reaction Sc(Cp)* → Sc(cyclo[CCHCHCHCH])* + H* on Sc/Si-terminated ScSi(010) (axes c < a < b) / harmonic transition-state theory on optB88-vdW//rev-vdW-DF2 (remark: the same calculation in rev-vdW-DF2 missed its lab check on barriers; the program warned about an electronic state) / decadic logarithm of the forward rate coefficient in s⁻¹ at 200 °C: 5.4 / decadic logarithm of the forward rate coefficient in s⁻¹ at 300 °C: 6.7 / decadic logarithm of the forward rate coefficient in s⁻¹ at 400 °C: 7.7 / 300 °C reverse rate constant per site at unit coverages, log10(k/s⁻¹): 4.3
Ru(10-15) with adsorbed CHCOH / detailed balance with unit sticking on rev-vdW-DF2 (remark: this method missed its lab check on binding energies) / log10(k_des/s⁻¹) at 200 °C: -22.9 / log10(k_des/s⁻¹) at 300 °C: -15.7 / log10(k_des/s⁻¹) at 400 °C: -10.8
an extra P atom in amorphous WN, relaxed from the largest voids, mean over sites / RPBE on r2SCAN geometries (remark: the same calculation in r2SCAN missed its lab check; a learned potential made the glass; the glass settled further at some sites; some hops don't start from their lowest state; other atoms move most in some hops; single hops understate the barrier to diffusion) / migration barrier of the lowest-energy single hop, relative to its starting site: 1.37 eV / solution energy at the easiest hop's saddle against bulk P: 2.21 eV
CdS (#186), Li solute atom at an Cd lattice site near the I2 SF on (0001), q = -1 / PBEsol on r2SCAN geometries (remark: not checked against measurements) / dopant segregation energy at the site closest to the fault plane, taken from the side of the polar fault with the lower dopant energy, negative values meaning segregation is favored: 0.035 eV / dopant segregation energy at the most favorable site near the fault, taken from the side of the polar fault with the lower dopant energy, negative values meaning segregation is favored: 0.009 eV
single Ca atom on freestanding monolayer h-BN with one N vacancy, initial adsorption site, atom arriving from below / r2SCAN+rVV10 / net atomic charge of Ca from Bader analysis: 0.87 e / Hirshfeld-partitioned spin magnetization on Ca: 0.78 μB / total magnetic moment: 1 μB / nearest-neighbor Ca–B distance: 2.57 Å / nearest-neighbor Ca–N distance: 2.62 Å
I⁻ + CoOI⁺ (rearranged) ion-pair channel of gas-phase CoOI2 under electron impact / r2SCAN-D4//ωB97X-D3(BJ) (remark: not checked against measurements; a ground state's spin is unsure; an electronic state is unsure) / thermochemical threshold at 0 K: 7.71 eV
ZrO2:Si (6.25 cat%) in the monoclinic P21/c phase, εxx = εyy = +3% referred to the polar phase's (001) plane, this phase's own lowest-energy orientation, one SQS realization, Zr30Si2O64 / PBEsol (remark: not checked against measurements) / short lattice constant of the pseudocubic cell: 5.111 Å / intermediate pseudocubic lattice parameter: 5.189 Å / max(apc, bpc, cpc): 5.449 Å
h-BN (P63/mmc), Ag on B's site / DD-RSH-CAM (remark: less sure for a partly filled d or f shell) / (-1/-2) thermodynamic transition level above the valence band edge: 4.40 eV / (-1/-2) thermodynamic transition level below the conduction band edge: 2.33 eV